Computed values

Task: estimate the PET-MAD-S 1.6 (machine-learned potential) result for Hf<sub>2</sub>Pb<sub>2</sub>C (space group R-3m).
Answer: E<sub>form</sub> -0.50 eV per atom

Task: estimate the DFT (LDA) result for cubic Laves phase ZrZn<sub>2</sub> (remark: doubtful: it includes the strain energy of another functional's geometry).
Answer: E<sub>form</sub> -0.31 eV per atom
In experiments on it, the formation enthalpy is -148 kJ/mol (298 K).

Task: estimate the PET-OMat-S (machine-learned potential) result for CoPd<sub>2</sub> (space group Pnma).
Answer: E<sub>form</sub> 0.03 eV per atom

Task: estimate the vdW-DF2 result for HgTe (space group P6422).
Answer: E<sub>form</sub> 0.10 eV per atom
In the lab, HgTe (F-43m) shows a formation enthalpy of -33.89 kJ/mol.

Q: What does DFT (LDA) give for CaMgO4 (space group R-3) (P-1 order with 50% unlike pairs) (remark: doubtful: it includes the strain energy of another functional's geometry)?
A: The E<sub>form</sub> is -2.10 eV per atom.

Task: estimate the RPA@r2SCAN result for Ni<sub>2</sub>ZnSi<sub>2</sub> (space group C2/m).
Answer: E<sub>form</sub> -0.20 eV per atom

Task: estimate the SevenNet-l3i5 (machine-learned potential) result for ditungsten nitride (W<sub>2</sub>N) (space group P4<sub>2</sub>/mnm).
Answer: E<sub>form</sub> 0.04 eV per atom
In the lab, W2N (Fm-3m) shows a formation enthalpy of -17 kcal/mol, or -0.246 eV/atom (298 K).

Q: What does DFT (r2SCAN) give for barium zirconate (BaZrO<sub>3</sub>) (space group I4/mcm)?
A: The E<sub>form</sub> is -3.65 eV per atom.
Experimentally, BaZrO3 (Pm-3m) has a formation enthalpy of -1779.5 kJ/mol (298 K).

Q: What does DFT (r2SCAN) give for Cs<sub>2</sub>CuF<sub>4</sub> (space group I4/mmm)?
A: The E<sub>form</sub> is -2.53 eV per atom.

Task: estimate the DFT (r2SCAN) result for Pd3Ni4 (space group Imm2) (spins ferromagnetic) (remark: doubtful: it includes the strain energy of another functional's geometry).
Answer: E<sub>form</sub> 0.04 eV per atom

Q: What does DFT (r2SCAN) give for RbCrSe<sub>2</sub> (space group C2/c) (remark: doubtful: it includes the strain energy of another functional's geometry)?
A: The E<sub>form</sub> is -0.92 eV per atom.

Q: What does hybrid DFT (HSE06) give for K2LaYO4 (space group P2/m)?
A: The E<sub>form</sub> is -2.81 eV per atom.

Task: estimate the DFT (LDA) result for Ni3S4 (space group R-3m) (remark: doubtful: it includes the strain energy of another functional's geometry).
Answer: E<sub>form</sub> -0.52 eV per atom
Measurements on Ni3S4 (Fd-3m) find a formation enthalpy of -301.11 kJ/mol (298 K).

Task: estimate the PET-OMat-S (machine-learned potential) result for V<sub>5</sub>Co<sub>7</sub> (space group C2/m).
Answer: E<sub>form</sub> -0.10 eV per atom

Q: What does DFT (LDA) give for Cr<sub>8</sub>Ni (space group I4/mmm) (remark: doubtful: it includes the strain energy of another functional's geometry)?
A: The E<sub>form</sub> is 0.13 eV per atom.

Task: estimate the DFT (r2SCAN) result for CsRuO3 (space group P21/c) (remark: not the ground state; doubtful: it includes the strain energy of another functional's geometry).
Answer: E<sub>form</sub> -1.42 eV per atom

Task: estimate the DFT (PBEsol) result for Cr<sub>3</sub>Pt<sub>5</sub> (space group P4/mmm) (remark: doubtful: it relaxed to a cell whose proportions differ from the given one's by over 8%).
Answer: E<sub>form</sub> -0.22 eV per atom

Task: estimate the TM result for SrPd2CdAl (space group I-4m2).
Answer: E<sub>form</sub> -0.43 eV per atom

Q: What does DFT (PBEsol) give for Fe<sub>4</sub>CoAl<sub>5</sub> (space group P4/mmm)?
A: The E<sub>form</sub> is -0.42 eV per atom.

Q: What does MACE-MPA-0 (machine-learned potential) give for Au<sub>2</sub>AsBi (space group I-42d)?
A: The E<sub>form</sub> is 0.08 eV per atom.

Task: estimate the N12 result for C<sub>6</sub>HI<sub>2</sub>N<sub>3</sub>O<sub>6</sub> (space group C2) (remark: doubtful: it includes the strain energy of another functional's geometry).
Answer: E<sub>form</sub> 0.03 eV per atom

Task: estimate the DFT (LDA) result for Mn<sub>2</sub>Cr<sub>3</sub>GaS<sub>8</sub> (space group R-3m) (remark: not the ground state; doubtful: it includes the strain energy of another functional's geometry).
Answer: E<sub>form</sub> -0.31 eV per atom

Q: What does rev-vdW-DF2 give for Nb<sub>3</sub>S<sub>2</sub>Te<sub>4</sub> (space group P3m1)?
A: The E<sub>form</sub> is -0.64 eV per atom.

Q: What does PET-MAD-S 1.6 (machine-learned potential) give for RbK4CuBi2 (space group R-3m)?
A: The E<sub>form</sub> is -0.43 eV per atom.